Computed values

O1 Zn1, Cu_Zn-Na_Zn associate, Cs geometry, charge q = 0 by PBEsol at r²SCAN's lattice → ⟨d(Na–O)⟩ over 4 O neighbors of the defect Na 2.201 angstrom